1. InGaZnO<sub>4</sub> in a low-density amorphous state at 5.53 g/cm³, In atom (bonded to 5 O and 1 H; to 5 O without the defect; 2.07 Å from the defect) at an O vacancy holding one H (charge +1; as H on metal; the missing O was bonded to 3 In and 1 Ga; nearest metals Ga at 1.9 Å, In at 2.2 Å, In at 2.4 Å, In at 2.6 Å and Zn at 3.3 Å): LAK on r²SCAN geometries (remark: such values missed their lab check, which had only other elements; a learned potential made the glass; includes a lasting rearrangement of the glass; the sign means little, as η is near 1) quadrupole coupling C_Q of ¹¹⁵In 246 MHz
2. a-In–Ga–Zn–O with cation ratio In:Ga:Zn = 2:1:1, In atom (bonded to 6 O; 2.96 Å from the defect) at interstitial H (charge +1; as a hydroxyl; nearest metals Ga at 2.3 Å, In at 2.4 Å, Ga at 2.5 Å, Ga at 2.8 Å and In at 3.0 Å): HSE06 on r²SCAN geometries (remark: such values missed their lab check, which had only other elements; a learned potential made the glass) quadrupole coupling C_Q of ¹¹⁵In -88 MHz
3. a-In–Ga–Zn–O with cation ratio In:Ga:Zn = 4:2:3, In atom (bonded to 5 O and 1 H; to 5 O without the defect; 2.03 Å from the defect) at interstitial H (charge -1; as H on metal; nearest metals In at 1.8 Å, In at 2.0 Å, Ga at 2.1 Å, In at 2.6 Å and In at 3.5 Å): r²SCAN (remark: such values missed their lab check, which had only other elements; a learned potential made the glass; usually not the lowest form at this charge) quadrupole coupling C_Q of ¹¹⁵In 141 MHz, field-gradient asymmetry η 0.19
4. a-In–Ga–Zn–O with cation ratio In:Ga:Zn = 3:1:1, In atom (bonded to 5 O and 1 H; to 6 O without the defect; 1.83 Å from the defect) at an O vacancy holding one H (charge -1; as H on metal; the missing O was bonded to 3 In; nearest metals In at 1.8 Å, In at 2.0 Å, In at 2.5 Å, Zn at 2.6 Å and In at 3.6 Å): r²SCAN (remark: such values missed their lab check, which had only other elements; a learned potential made the glass; metals trap two of the electrons, and in HSE06 such forms are almost never as stable as charge +1) quadrupole coupling C_Q of ¹¹⁵In 131 MHz, field-gradient asymmetry η 0.56
5. a-In–Ga–Zn–O with cation ratio In:Ga:Zn = 1:2:1, In atom (with a share of the trapped electrons; neighbours O at 2.09, 2.12 and 2.21 Å; nearest metal Ga at 2.56 Å; 6.19 Å from the defect) at interstitial H (charge -1; as a hydroxyl; nearest metals Zn at 2.3 Å, Ga at 2.4 Å, Zn at 2.9 Å, In at 2.9 Å and Ga at 3.0 Å): HSE06 on r²SCAN geometries (remark: such values missed their lab check, which had only other elements; a learned potential made the glass; metals trap two of the electrons, and in HSE06 such forms are almost never as stable as charge +1; includes a lasting rearrangement of the glass) quadrupole coupling C_Q of ¹¹⁵In -420 MHz, field-gradient asymmetry η 0.54
6. amorphous In<sub>2</sub>O<sub>3</sub> (a-In<sub>2</sub>O<sub>3</sub>), In atom (bonded to 5 O; 2.65 Å from the defect) at interstitial H (charge +1; as a hydroxyl; nearest metals In at 2.6 Å, In at 2.6 Å, In at 2.7 Å, In at 3.1 Å and In at 3.3 Å): r²SCAN (remark: such values missed their lab check, which had only other elements; a learned potential made the glass) quadrupole coupling C_Q of ¹¹⁵In -339 MHz, field-gradient asymmetry η 0.13
7. a-In–Ga–Zn–O with cation ratio In:Ga:Zn = 4:1:1, In atom (bonded to 5 O at 2.00 to 2.63 Å), undefected host, quenched structure no. 2: r²SCAN with semicore states (remark: such values missed their lab check, which had only other elements; a learned potential made the glass) quadrupole coupling C_Q of ¹¹⁵In 180 MHz
8. amorphous In-Ga-Zn oxide (In:Ga:Zn = 3:1:2), In atom (bonded to 6 O; 3.67 Å from the defect) at an O vacancy (charge +2; the missing O was bonded to 3 In and 1 Zn; nearest metals In at 2.4 Å, In at 2.5 Å, In at 2.6 Å, Zn at 2.8 Å and In at 3.5 Å): LAK on r²SCAN geometries (remark: such values missed their lab check, which had only other elements; a learned potential made the glass) quadrupole coupling C_Q of ¹¹⁵In -103 MHz
9. a-In–Ga–Zn–O with cation ratio In:Ga:Zn = 5:1:6, In atom (bonded to 6 O; 2.58 Å from the defect) at interstitial H (charge +1; as a hydroxyl; nearest metals Zn at 2.2 Å, Zn at 2.5 Å, In at 2.6 Å, In at 2.7 Å and Ga at 2.9 Å): HSE06 on r²SCAN geometries (remark: such values missed their lab check, which had only other elements; a learned potential made the glass) quadrupole coupling C_Q of ¹¹⁵In -197 MHz
10. a-In–Ga–Zn–O with cation ratio In:Ga:Zn = 10:1:1, In atom (bonded to 5 O and 1 H; to 6 O without the defect; 2.20 Å from the defect) at interstitial H (charge -1; as H on metal; nearest metals In at 1.7 Å, In at 2.2 Å, Zn at 2.3 Å, Zn at 3.4 Å and In at 3.5 Å): HSE06 on r²SCAN geometries (remark: such values missed their lab check, which had only other elements; a learned potential made the glass; usually not the lowest form at this charge; includes a lasting rearrangement of the glass) quadrupole coupling C_Q of ¹¹⁵In -280 MHz
11. amorphous In-Ga-Zn oxide (In:Ga:Zn = 2:1:2), In atom (bonded to 6 O at 2.10 to 2.36 Å), defect-free, quenched sample 4: HSE06 on r²SCAN geometries (remark: such values missed their lab check, which had only other elements; a learned potential made the glass) quadrupole coupling C_Q of ¹¹⁵In -225 MHz
12. a-In–Ga–Zn–O with cation ratio In:Ga:Zn = 2:2:1, In atom (bonded to 6 O at 2.10 to 2.57 Å), undefected host, quenched structure no. 8: LAK on r²SCAN geometries (remark: such values missed their lab check, which had only other elements; a learned potential made the glass) quadrupole coupling C_Q of ¹¹⁵In -172 MHz
13. a-InGaO (In:Ga = 3:1), In atom (bonded to 6 O; 2.18 Å from the defect) at an O vacancy (charge +2; the missing O was bonded to 3 In; nearest metals In at 2.2 Å, In at 2.3 Å, In at 2.3 Å, In at 3.6 Å and In at 3.6 Å): HSE06 on r²SCAN geometries (remark: such values missed their lab check, which had only other elements; a learned potential made the glass) quadrupole coupling C_Q of ¹¹⁵In 111 MHz
14. a-In–Ga–Zn–O with cation ratio In:Ga:Zn = 3:2:1, In atom (bonded to 6 O; 3.88 Å from the defect) at an O vacancy (charge 0; the missing O was bonded to 2 In and 2 Ga; nearest metals In at 1.9 Å, Ga at 2.2 Å, In at 2.3 Å, Ga at 2.4 Å and In at 2.9 Å): LAK on r²SCAN geometries (remark: such values missed their lab check, which had only other elements; a learned potential made the glass; the sign means little, as η is near 1) quadrupole coupling C_Q of ¹¹⁵In -307 MHz
15. a-InZnO (In:Zn = 1:1), In atom (bonded to 6 O; 3.35 Å from the defect) at an O vacancy holding two H (charge 0; as two H on metals; the missing O was bonded to 2 In and 1 Zn; nearest metals Zn at 1.9 Å, In at 2.0 Å, In at 2.1 Å, In at 3.1 Å and In at 3.4 Å): LAK on r²SCAN geometries (remark: such values missed their lab check, which had only other elements; a learned potential made the glass; includes a lasting rearrangement of the glass) quadrupole coupling C_Q of ¹¹⁵In -161 MHz
16. a-In–Ga–Zn–O with cation ratio In:Ga:Zn = 1:1:2, In atom (bonded to 5 O; to 6 O without the defect; 3.50 Å from the defect) at an O vacancy (charge 0; the missing O was bonded to 2 In and 2 Zn; nearest metals Zn at 1.7 Å, In at 1.8 Å, In at 2.5 Å, Zn at 2.6 Å and Zn at 3.5 Å): LAK on r²SCAN geometries (remark: such values missed their lab check, which had only other elements; a learned potential made the glass) quadrupole coupling C_Q of ¹¹⁵In 193 MHz